DFT results

r2SCAN with HSE06's shift predicts that a-BSiAlOx (B:Si:Al = 58:27:15) (remark: a learned potential made the glass) has a calculated Tauc-plot optical bandgap of 7.456 eV and a refractive index n at λ = 633 nm of 1.494.
r2SCAN with HSE06's shift predicts that a-Ge–Si–Te–Se (45 at.% Ge, 12 at.% Si, 18 at.% Te and 25 at.% Se) (remark: a learned potential made the glass; this method failed a lab check: Tauc gap, between like materials) has a calculated Tauc-plot optical bandgap of 0.689 eV.
r2SCAN with HSE06's shift gives a-SiBAlOx (Si:B:Al = 67:21:12) (remark: a learned potential made the glass) a calculated Tauc-plot optical bandgap of 7.532 eV and a refractive index n at λ = 633 nm of 1.484.
r2SCAN with HSE06's shift gives a-Ge–As–Se–S (21 at.% Ge, 22 at.% As, 51 at.% Se and 6 at.% S) (remark: a learned potential made the glass; this method failed a lab check: Tauc gap, between like materials) a calculated Tauc-plot optical bandgap of 1.596 eV.
r2SCAN with HSE06's shift predicts that a-LaTiZrOx (La:Ti:Zr = 37:32:31) (remark: a learned potential made the glass) has a calculated Tauc-plot optical bandgap of 4.653 eV and a refractive index n at λ = 633 nm of 2.137.
r2SCAN with HSE06's shift gives a-In–Ge–Te–Se (8 at.% In, 26 at.% Ge, 35 at.% Te and 31 at.% Se) (remark: a learned potential made the glass; this method failed a lab check: Tauc gap, between like materials) a calculated Tauc-plot optical bandgap of 0.864 eV.
r2SCAN with HSE06's shift gives amorphous Sb40Ge24Se36 (remark: a learned potential made the glass; this method failed a lab check: Tauc gap, between like materials) a calculated Tauc-plot optical bandgap of 0.570 eV.
r2SCAN with HSE06's shift gives a-HfZrScOx (Hf:Zr:Sc = 57:37:6) (remark: a learned potential made the glass) a calculated Tauc-plot optical bandgap of 5.337 eV and a refractive index n at λ = 633 nm of 2.110.
r2SCAN with HSE06's shift gives a-Ga–Ge–Sb–Te (8 at.% Ga, 13 at.% Ge, 48 at.% Sb and 31 at.% Te) (remark: a learned potential made the glass; this method failed a lab check: Tauc gap, between like materials) a calculated Tauc-plot optical bandgap of 0.342 eV.
r2SCAN with HSE06's shift gives amorphous Si33Ge32S35 (remark: a learned potential made the glass; this method failed a lab check: Tauc gap, between like materials) a calculated Tauc-plot optical bandgap of 1.113 eV.
r2SCAN with HSE06's shift gives a-SiZnOx (Si:Zn = 68:32) (remark: a learned potential made the glass) a calculated Tauc-plot optical bandgap of 4.734 eV and a refractive index n at λ = 633 nm of 1.568.
r2SCAN with HSE06's shift predicts that a-Al-Hf-O-N (cation ratio Al:Hf = 56:44, N/(N+O) = 0.05) (remark: a learned potential made the glass) has a calculated Tauc-plot optical bandgap of 4.933 eV and a refractive index n at λ = 633 nm of 1.912.
r2SCAN with HSE06's shift gives a-TaZnWOx (Ta:Zn:W = 73:18:9) (remark: a learned potential made the glass) a calculated Tauc-plot optical bandgap of 4.551 eV and a refractive index n at λ = 633 nm of 2.042.
r2SCAN with HSE06's shift predicts that amorphous Si35Ge29Se36 (remark: a learned potential made the glass; this method failed a lab check: Tauc gap, between like materials) has a calculated Tauc-plot optical bandgap of 1.178 eV.
r2SCAN with HSE06's shift gives a-Ge–S (28 at.% Ge and 72 at.% S) (remark: a learned potential made the glass; this method failed a lab check: Tauc gap, between like materials) a calculated Tauc-plot optical bandgap of 2.284 eV.
r2SCAN with HSE06's shift gives amorphous Al62Y38 oxynitride with 25% N (remark: a learned potential made the glass) a calculated Tauc-plot optical bandgap of 4.339 eV and a refractive index n at λ = 633 nm of 1.939.
r2SCAN with HSE06's shift predicts that a-Si-Mg-O-N (cation ratio Si:Mg = 65:35, N/(N+O) = 0.17) (remark: a learned potential made the glass) has a calculated Tauc-plot optical bandgap of 5.635 eV and a refractive index n at λ = 633 nm of 1.666.
r2SCAN with HSE06's shift predicts that amorphous Ge44Sb14Se29Te13 (remark: a learned potential made the glass; this method failed a lab check: Tauc gap, between like materials) has a calculated Tauc-plot optical bandgap of 0.573 eV.
r2SCAN with HSE06's shift gives amorphous Ge30Te54Se16 (remark: a learned potential made the glass; this method failed a lab check: Tauc gap, between like materials) a calculated Tauc-plot optical bandgap of 0.640 eV.
r2SCAN with HSE06's shift gives a-Si-Al-O-N (cation ratio Si:Al = 69:31, N/(N+O) = 0.4) (remark: a learned potential made the glass) a calculated Tauc-plot optical bandgap of 5.512 eV and a refractive index n at λ = 633 nm of 1.762.
r2SCAN with HSE06's shift gives amorphous Sb39Ge25Te36 (remark: a learned potential made the glass; this method failed a lab check: Tauc gap, between like materials) a calculated Tauc-plot optical bandgap of 0.355 eV.
r2SCAN with HSE06's shift predicts that a-Ge–Sb–Se–S (30 at.% Ge, 17 at.% Sb, 25 at.% Se and 28 at.% S) (remark: a learned potential made the glass; this method failed a lab check: Tauc gap, between like materials) has a calculated Tauc-plot optical bandgap of 1.176 eV.
r2SCAN with HSE06's shift gives a-Si-Zr-O-N (cation ratio Si:Zr = 79:21, N/(N+O) = 0.5) (remark: a learned potential made the glass) a calculated Tauc-plot optical bandgap of 3.502 eV and a refractive index n at λ = 633 nm of 1.947.
r2SCAN with HSE06's shift predicts that a-Si-Al-Zr-O-N (cation ratio Si:Al:Zr = 70:22:8, N/(N+O) = 0.44) (remark: a learned potential made the glass) has a calculated Tauc-plot optical bandgap of 4.365 eV and a refractive index n at λ = 633 nm of 1.845.